Calculated properties

formula, space group, method, result
Ge(AsO4)(OH)·H2O, P-1, r2SCAN+rVV10, net moment 0.00 μB/atom
Co2FeAl, I4/mmm, r²SCAN, density 7.34 g/cm³; energy above competing phases 19 meV/atom; cohesive energy 4.80 eV/atom; states at Fermi level 0.18 per eV per atom
Cs5AuBi2, I4/mcm, r2SCAN+rVV10, calculated band gap 0.64 eV
LaOsP, P4/nmm, GGA-PBE, net moment 0.00 μB/atom